Computed values

According to PBE+D3(BJ), TiSnTaS₆ (P3m1, trigonal) has a cell parameter a of 3.458 Å and a cell parameter along the c axis of 17.13 Å.
According to HSE06@PBE, a sheet of SnPtS2Se2 (Pm) (1 layer) (remark: doubtful) has an ionization potential (IP) of 5.9 eV.
At the PBE level, the (010) surface of In3Ga2As5 (Cm) (4.2 Å film) shows a mean nearest-neighbour distance of 2.517 Å, a film thickness t from the outermost nuclear positions of 3.130 Å and a minimum atomic pair distance r_min of 2.431 Å.
At the LAK level, PbGe₂Si₃C₆ (P31m, trigonal) shows a reciprocal of the direction-averaged inverse hole effective mass of 0.491 m_e.
According to PBEsol, Ti₃CN₂ (P3̄m1, trigonal) has a cell parameter a of 2.995 Å, a cell parameter along the c axis of 7.339 Å, a ρ_calc of 5.347 g/cm³, a mean nearest-neighbour distance of 2.109 Å and a minimum atomic pair distance r_min of 2.104 Å.
At the MACE-MPA-0 (machine-learned potential) level, Y3ScIn2N6 (Pmmm) shows an average volume per atom of 14 Å3/atom.
According to r2SCAN, Ga substituting for Li (next to 8 Li) in Li3Au (Fm-3m) (1 in 24) has a N(E) within ~0.4 eV of EF of 0.306 states/eV per atom.
At the PBE0@PBE level, an isolated sheet of Ga₃Te₂Se (Cm, monoclinic) (thickness 1 layer) (remark: doubtful) shows an ionization potential (IP) of 5.7 eV.
According to PBE+D3(BJ), alpha-SnO has a cell parameter a of 3.841 Å and a cell parameter along the c axis of 4.742 Å. When it is measured, a = 3.79, c = 4.83 Å (romarchite).
At the PBEsol level, a Mo-for-Fe substitution in Ni₃Fe (I4/mmm, tetragonal) (1 of 8 replaced) (remark: doubtful) shows a N(E) within ~0.4 eV of EF of 1.024 states/eV per atom, a net spin magnetization integrated over the cell of 30.11 μ_B and a largest on-site spin moment of 2.789 μ_B.
At the PET-MAD-S 1.6 (machine-learned potential) level, Ga4AlSb5 (Imm2) shows a formation energy from the elements of -0.2 eV atom⁻¹.
At the LDA level, a thin film exposing the (100) face of In (~8 Å thick, outermost In replaced by Al) (remark: doubtful) shows a N(E) within ~0.2 eV of EF of 0.482 states/eV per atom.
According to PBEsol, CuGaSSe(010) surface (Cc, monoclinic) (film thickness 11.5 Å) has an ionization potential (IP) of 5.3 eV.
According to LDA, Re₂B(101) surface (I4/mcm, tetragonal) (film thickness 8.7 Å) has a mean nearest-neighbour distance of 2.259 Å, a film thickness t from the outermost nuclear positions of 7.157 Å and a minimum atomic pair distance r_min of 2.183 Å.
According to rVV10, SnPbGe₂Se₄ (Pm, monoclinic) has a formation energy from the elements of -0.4 eV atom⁻¹.
At the PBEsol level, CoPdGe(100) surface (P4/nmm, tetragonal) (film thickness 7.1 Å) shows a vacuum work function of 4.7 eV.
At the revPBE+D3(BJ) level, a sheet of As2Se3 (C2/m) (1 layer) (remark: doubtful: it includes the strain energy of another functional's geometry) shows a formation energy from the elements of 0.0 eV atom⁻¹.
At the PBE level, a Ti-for-Nb substitution in HfNbW₂C₃ (R3m, rhombohedral) (1 of 4 replaced) shows a substitutional energy of -0.1 eV.
At the rev-vdW-DF2 level, a thin film exposing the (101̄0) face of NbN (~8 Å thick) shows a vacuum work function of 3.9 eV.
According to LDA, the (010) surface of FeB4 (Pnnm) (10.5 Å film) (remark: doubtful) has a vacuum work function of 6.0 eV.
According to optB88-vdW, hcp Rh has a N(E) within ~0.2 eV of EF of 1.645 states/eV per atom.
At the r2SCAN level, Hf₂CN (P4/mmm, tetragonal) shows a cell parameter a of 3.234 Å and a cell parameter along the c axis of 4.570 Å.
At the LDA level, Ge₂SiC(112̄0) surface (R3m, rhombohedral) (film thickness 7.1 Å) shows a mean nearest-neighbour distance of 2.054 Å, a film thickness t from the outermost nuclear positions of 6.601 Å and a minimum atomic pair distance r_min of 1.912 Å.
At the PET-MAD-S 1.6 (machine-learned potential) level, ordered Sn₀.₅Si₀.₅O₂(100) surface (I4̄, tetragonal) (film thickness 8.0 Å) shows a surface energy γ of 0.4 J/m².